First-principles data

C1 In1 Sc1 in No. 166 by PBEsol → lowest optical phonon at the zone centre (negative if imaginary) 65.70 cm⁻¹